Calculated properties

1. 2H-Se2W (space group P6_3/mmc), P replacing W (P_W): HSE distance from the P atom to its nearest neighbour, Se (charge 0) 2.36 Å, displacement of the P atom from the lattice site (charge 0) 0.81 Å, distance from the P atom to its nearest neighbour, Se (charge -1) 2.37 Å, displacement of the P atom from the lattice site (charge -1) 0.81 Å